DFT results

[GFN1-xTB (tight binding)] VTi5C6 [C2/m], +1.5% biaxial strain in the (100) plane: strain-induced change in total energy = 6.109 meV/atom, half-trace of the in-plane stress tensor (compression negative) = 6.569 GPa
[PET-OMat-S (machine-learned potential)] SrO2 [C2/c], +2.25% shear strain between [010] and [001]: strain-induced change in total energy = 0.781 meV/atom, τ_shear = 0.728 GPa
[SevenNet-l3i5 (machine-learned potential)] Pb2STe [R3m], +0.5% biaxial strain in the (0001) plane: strain-induced change in total energy = 0.281 meV/atom, half-trace of the in-plane stress tensor (compression negative) = 0.289 GPa
[SevenNet-l3i5 (machine-learned potential)] IrCu4Ag [P3m1], +1% uniaxial strain along [11-20]: strain-induced change in total energy = 0.573 meV/atom, axial stress under uniaxial loading (tensile positive) = 1.329 GPa